Computed values

We ran DD-PBE0 on HSE06 geometries on Pd at the Ga position (Pd<sub>Ga</sub>) in wurtzite gallium nitride (charge +1, spin 1, about C3v symmetry, nucleus: Pd with 4 N at 1.97 to 2.06 Å, part of the defect and with the most spin) and found that its net spin within the atom's Voronoi cell is 0.797 electrons.
When Ag at the Zn position next to Al at the Zn position (Ag<sub>Zn</sub>–Al<sub>Zn</sub>) in wurtzite zinc oxide (charge +1, spin 1/2, about C1 symmetry, nucleus: Ag with 4 O at 2.10 to 2.40 Å, part of the defect and with the most spin) is calculated with r2SCAN on HSE06 geometries, the net spin within the atom's Voronoi cell is 0.347 electrons.
We ran HSE06 on B on Si's site next to interstitial Ni in diamond cubic Si in Fd-3m (charge 0, spin 1/2, about Cs symmetry, nucleus: Si with 4 Si at 2.36 to 2.44 Å and 1 Ni at 2.44 Å, 2.44 Å from the atom with the most spin, mean of 2 alike) and found that its net spin within the atom's Voronoi cell is 0.017 electrons, its local s-channel spin population (PAW-sphere projection) is 0.001 electrons, its p contribution to the site's PAW-sphere spin magnetisation is 0.010 electrons and its atomic d spin population ρ<sub>d</sub> (PAW sphere) is -0.001 electrons.
When Be at the Ga position next to Sn at the Ga position (Be<sub>Ga</sub>–Sn<sub>Ga</sub>) in monoclinic gallium oxide (charge +1, spin 1/2, on the Ga site with 4 O at a mean 1.84 Å and the Ga site with 6 O at a mean 2.00 Å, about Cs symmetry, nucleus: Sn with 6 O at 2.02 to 2.09 Å, part of the defect, 3.58 Å from the atom with the most spin) is calculated with r2SCAN on HSE06 geometries, the net spin within the atom's Voronoi cell is 0.000 electrons.
When Mg at the Si position (Mg<sub>Si</sub>) in zinc blende silicon carbide (3C polytype, charge 0, spin 1, about C3v symmetry, nucleus: Si with 4 C at 1.86 to 1.89 Å, 1.86 Å from the atom with the most spin, mean of 6 alike) is calculated with HSE06, the net spin within the atom's Voronoi cell is 0.005 electrons, the local s-channel spin population (PAW-sphere projection) is -0.002 electrons, the p contribution to the site's PAW-sphere spin magnetisation is -0.003 electrons and the atomic d spin population ρ<sub>d</sub> (PAW sphere) is 0.008 electrons.
When La at the Hf position next to an O vacancy defect (La<sub>Hf</sub>–Vac<sub>O</sub>) in ordered Hf<sub>0.5</sub>Zr<sub>0.5</sub>O<sub>2</sub> in Pc (polar orthorhombic phase, Hf and Zr in alternate (001) planes, charge 0, spin 1/2, on the O site with 2 Hf and 1 Zr at a mean 2.11 Å, about C1 symmetry, nucleus: Hf with 6 O at 2.03 to 2.22 Å, 3.6 Å from the atom with the most spin) is calculated with PBEsol on HSE06 geometries, the net spin within the atom's Voronoi cell is 0.142 electrons.
We ran HSE06 on Zr at the Y position next to an Y vacancy defect (Zr<sub>Y</sub>–Vac<sub>Y</sub>) in cubic yttrium oxide (charge -1, spin 1/2, on the Y site with 6 O at a mean 2.28 Å and the Y site with 6 O at a mean 2.28 Å, about C1 symmetry, nucleus: Y with 6 O at 2.23 to 2.32 Å, 2.3 Å from the atom with the most spin) (remark: this charge is never the stable one) and found that its net spin within the atom's Voronoi cell is -0.006 electrons, its local s-channel spin population (PAW-sphere projection) is -0.001 electrons, its p contribution to the site's PAW-sphere spin magnetisation is -0.004 electrons, its atomic d spin population ρ<sub>d</sub> (PAW sphere) is -0.008 electrons and its f-projected spin magnetization within the atom's PAW sphere is 0.001 electrons.
We ran r2SCAN on HSE06 geometries on W at the Hf position next to an O vacancy defect (W<sub>Hf</sub>–Vac<sub>O</sub>) in monoclinic hafnium oxide in P2<sub>1</sub>/c (charge -1, spin 3/2, on the O site with 3 Hf at a mean 2.08 Å, about C1 symmetry, nucleus: Hf with 7 O at 2.07 to 2.27 Å, 3.51 Å from the atom with the most spin) and found that its net spin within the atom's Voronoi cell is 0.014 electrons.
When Hf at the La position next to the O self-interstitial (Hf<sub>La</sub>–O<sub>i</sub>) in hexagonal lanthanum oxide (charge 0, spin 1/2, about Cs symmetry, nucleus: La with 7 O at 2.33 to 2.92 Å, 5.27 Å from the atom with the most spin) is calculated with DD-PBE0 on HSE06 geometries (remark: this charge is never the stable one), the net spin within the atom's Voronoi cell is 0.000 electrons.
We ran r2SCAN on HSE06 geometries on F at the O position next to Si at the Ge position (F<sub>O</sub>–Si<sub>Ge</sub>) in α-quartz germanium dioxide (charge 0, spin 1/2, about C1 symmetry, nucleus: Si with 1 F at 1.60 Å and 3 O at 1.60 to 1.62 Å, part of the defect, 3.58 Å from the atom with the most spin) (remark: this charge is never the stable one) and found that its net spin within the atom's Voronoi cell is 0.002 electrons.
We ran HSE06 on Cu at the Hf position (Cu<sub>Hf</sub>) in hafnon (hafnium silicate) (charge -2, spin 1/2, about C2v symmetry, nucleus: Si with 4 O at 1.61 to 1.64 Å, 3.58 Å from the atom with the most spin, mean of 2 alike) and found that its net spin within the atom's Voronoi cell is 0.002 electrons, its local s-channel spin population (PAW-sphere projection) is 0.001 electrons, its p contribution to the site's PAW-sphere spin magnetisation is 0.001 electrons and its atomic d spin population ρ<sub>d</sub> (PAW sphere) is 0.001 electrons.
When N at the O position next to N at the O position (N<sub>O</sub>–N<sub>O</sub>) in rutile tin dioxide in P4<sub>2</sub>/mnm (charge +2, spin 1, about C1 symmetry, nucleus: Sn with 5 O at 2.00 to 2.06 Å and 1 N at 2.26 Å, 3.17 Å from the atom with the most spin) is calculated with r2SCAN on HSE06 geometries, the net spin within the atom's Voronoi cell is 0.028 electrons.
We ran HSE06 on F at the O position next to Zn at the Al position (F<sub>O</sub>–Zn<sub>Al</sub>) in α-alumina in R-3c (charge -1, spin 1/2, about C1 symmetry, nucleus: F with 2 Al at 1.75 to 2.10 Å and 1 Zn at 2.06 Å, part of the defect, 2.06 Å from the atom with the most spin) (remark: this charge is never the stable one) and found that its net spin within the atom's Voronoi cell is 0.153 electrons, its local s-channel spin population (PAW-sphere projection) is 0.018 electrons and its p contribution to the site's PAW-sphere spin magnetisation is 0.057 electrons.
When antisite In on the P sublattice (In<sub>P</sub>) in cubic indium phosphide in F-43m (charge 0, spin 1, about C3v symmetry, nucleus: In with 4 In at 2.65 to 2.79 Å, part of the defect and with the most spin) is calculated with r2SCAN on HSE06 geometries, the net spin within the atom's Voronoi cell is 0.548 electrons.
When Cd at the Si position (Cd<sub>Si</sub>) in quartz (silica) in P3<sub>2</sub>21 (charge +1, spin 3/2, about C1 symmetry, nucleus: Cd with 5 O at 2.02 to 2.49 Å, part of the defect, 3.08 Å from the atom with the most spin) is calculated with PBEsol on HSE06 geometries (remark: a lower, rearranged state exists), the net spin within the atom's Voronoi cell is 0.009 electrons.
When Ag at the Si position (Ag<sub>Si</sub>) in zinc blende Si<sub>0.5</sub>Ge<sub>0.5</sub> in F-43m (an ordered alloy, charge -1, spin 1, about C3v symmetry, nucleus: Si with 4 Ge at 2.39 to 2.41 Å, 3.9 Å from the atom with the most spin, mean of 6 alike) is calculated with HSE06 (remark: the ground state is unsure), the net spin within the atom's Voronoi cell is 0.040 electrons, the local s-channel spin population (PAW-sphere projection) is 0.001 electrons, the p contribution to the site's PAW-sphere spin magnetisation is 0.010 electrons and the atomic d spin population ρ<sub>d</sub> (PAW sphere) is 0.003 electrons.
We ran DD-PBE0 on HSE06 geometries on Ni at the Si position (Ni<sub>Si</sub>) in sinoite (disilicon dinitride oxide) (charge -2, spin 1, about C1 symmetry, nucleus: Ni with 1 O at 1.88 Å and 3 N at 1.93 to 1.96 Å, part of the defect and with the most spin) and found that its net spin within the atom's Voronoi cell is 1.768 electrons.
We ran DD-PBE0 on HSE06 geometries on Sn at the Ga position next to an As vacancy defect (Sn<sub>Ga</sub>–Vac<sub>As</sub>) in zinc blende gallium arsenide in F-43m (charge +1, spin 1/2, about Cs symmetry, nucleus: As with 4 Ga at 2.44 to 2.48 Å, 2.48 Å from the atom with the most spin, mean of 2 alike) (remark: this charge is never the stable one) and found that its net spin within the atom's Voronoi cell is 0.057 electrons.
We ran PBEsol on HSE06 geometries on Hf at the Zr position next to Ti at the Zr position (Hf<sub>Zr</sub>–Ti<sub>Zr</sub>) in monoclinic zirconia in P2<sub>1</sub>/c (charge -2, spin 1, about C1 symmetry, nucleus: Hf with 7 O at 2.08 to 2.27 Å, part of the defect, 3.4 Å from the atom with the most spin) and found that its net spin within the atom's Voronoi cell is 0.016 electrons.
We ran r2SCAN on HSE06 geometries on Si at the B position next to a B vacancy defect (Si<sub>B</sub>–Vac<sub>B</sub>) in h-boron nitride (at the measured lattice, charge -3, spin 1/2, about C1 symmetry, nucleus: N with 2 B at 1.41 to 1.45 Å and 1 Si at 1.71 Å, 1.71 Å from the atom with the most spin) and found that its net spin within the atom's Voronoi cell is 0.031 electrons.
We ran r2SCAN on HSE06 geometries on Mg at the Ga position next to an interstitial H atom (Mg<sub>Ga</sub>–H<sub>i</sub>) in zinc blende gallium phosphide (charge -1, spin 1/2, about Cs symmetry, nucleus: Ga with 4 P at 2.37 to 2.49 Å, with the most spin) (remark: this charge is never the stable one) and found that its net spin within the atom's Voronoi cell is 0.208 electrons.
When an interstitial Mn atom (Mn<sub>i</sub>) in germanium-I (at the measured lattice, charge +1, spin 2, about C3v symmetry, nucleus: Mn with 10 Ge at 2.46 to 2.89 Å, part of the defect and with the most spin) is calculated with r2SCAN on HSE06 geometries, the net spin within the atom's Voronoi cell is 3.829 electrons.
We ran DD-PBE0 on HSE06 geometries on an interstitial Ag atom (Ag<sub>i</sub>) in beta-silicon nitride (charge -2, spin 1/2, about Cs symmetry, nucleus: Si with 4 N at 1.69 to 1.75 Å, 3.2 Å from the atom with the most spin, mean of 2 alike) (remark: this charge is never the stable one) and found that its net spin within the atom's Voronoi cell is 0.009 electrons.